First-principles data

r²SCAN gives an In atom (with a share of the trapped electrons; neighbours O at 2.08, 2.20, 2.25 and 2.32 Å; nearest metal In at 2.74 Å; 4.47 Å from the defect) at interstitial H (charge -1; as a hydroxyl; nearest metals Zn at 2.5 Å, In at 2.7 Å, In at 2.7 Å, Zn at 3.1 Å and In at 3.3 Å) in a-InGaZnO4 (low density, 5.24 g/cc) (remark: a learned potential made the glass; it may ionize in a larger cell; metals trap two of the electrons, and in HSE06 such forms are almost never as stable as charge +1; includes a lasting rearrangement of the glass) a change in s-orbital occupation in the atomic sphere relative to the same atom in the defect-free structure of 0.14.